Simulation summary

Compound  Case  Functional  Remark  Result
Y_Hf at the 180° domain wall on (100) in polar orthorhombic HfO<sub>2</sub> (space group Pca2_1)  with the tetragonal pattern kept and the polar layers in register, charge -1, defect at (0, 0, 0) of the non-polar parent's cell, one defect per 51 Å² of wall, wall moving with oxygen staying in its cation tetrahedron  LDA on r2SCAN+rVV10 geometries  not checked against measurements; the fixed cell favours places midway through a step; depends on the cell's width; uncorrected for its images' field, which can attract the wall  easier-direction activation barrier for a domain-wall step across the defect 0.083 eV; domain-wall step barrier through the defect, harder direction 0.083 eV; overall energy barrier for the domain wall to pass the defect, easier direction 0.384 eV; highest overall energy barrier for domain-wall motion past the defect in the harder direction 0.387 eV
α-cristobalite SiO<sub>2</sub>(101) surface with 4.9 single silanol groups per nm²  surface O atom (bonded to Si, and to Hf of the adsorbate; 0.4 Å below the adsorbate-free surface's top heavy atom) beside the adsorbed product of the step O-Hf(NEt2)3* + H → O-Hf(NEt2)2(NEtCHMe)* + H2 (earlier: Hf(NEt2)4 binds at O-H and loses NEt2 as HNEt2), coverage 0.61 per nm²  PBEsol ΔSCF on r2SCAN+rVV10 geometries  its lab check passed, but had no case like this; the product may have lower forms  E<sub>B</sub>(O 1s) (adsorbate-free surface E<sub>vac</sub> = 0, calibrated to one experimental line) 536.33 eV; O 1s binding energy shift relative to the substrate peak -1.61 eV
reaction MoOCl4(g) + 2 SiH(CH3)3(g) → Mo(s) + 2 SiCl2(g) + CO(g) + 5/2 H2(g) + 5 CH3(g)  -  r2SCAN+rVV10//rev-vdW-DF2  this method missed its lab check, putting depositions too far uphill  reaction energy without zero-point or thermal corrections 14.19 eV; ΔG at 200 °C with each gas at 1 bar 7.94 eV; ΔG at 300 °C with each gas at 1 bar 6.85 eV; ΔG at 400 °C with each gas at 1 bar 5.75 eV
gas-phase reaction NbCl5(PMe3) → NbCl5 + PMe3  -  a collision-limit estimate on ωB97M(2)//PBE0-D3(BJ)  not checked against measurements  log₁₀ of the upper-bound high-pressure-limit rate coefficient in s⁻¹ at 200 °C 3.6; log₁₀ of the upper-bound high-pressure-limit rate coefficient in s⁻¹ at 300 °C 6.1; log₁₀ of the upper-bound high-pressure-limit rate coefficient in s⁻¹ at 400 °C 7.8